At the DFT-r2SCAN level, Ta5Ru6Rh (space group #71) shows a permittivity at 633 nm (ε1) of 21 and a permittivity at 633 nm (ε2) of 31. According to DFT-r2SCAN, Ba4Hg3Tl (space group #139) has a permittivity at 633 nm (ε1) of -9.1 and a permittivity at 633 nm (ε2) of 12. At the DFT-r2SCAN level, Sc4Ni2Sn5 (space group #10) shows a permittivity at 633 nm (ε1) of -4.7 and a permittivity at 633 nm (ε2) of 25. According to DFT-r2SCAN, SrCa2Ge4 (space group #71) has a permittivity at 633 nm (ε1) of 8.5 and a permittivity at 633 nm (ε2) of 8.5. According to DFT-r2SCAN, MgCo4B4 (space group #137) has a permittivity at 633 nm (ε1) of -0.14 and a permittivity at 633 nm (ε2) of 25. According to DFT-r2SCAN, Ca2YZn4Ge4 (space group #71) has a permittivity at 633 nm (ε1) of 10 and a permittivity at 633 nm (ε2) of 15. According to DFT-r2SCAN, MgNi6Ga5 (space group #65) has a permittivity at 633 nm (ε1) of -1.0 and a permittivity at 633 nm (ε2) of 9.5. At the DFT-r2SCAN level, YbMo6S8 (space group #148) shows a permittivity at 633 nm (ε1) of 22 and a permittivity at 633 nm (ε2) of 9.1.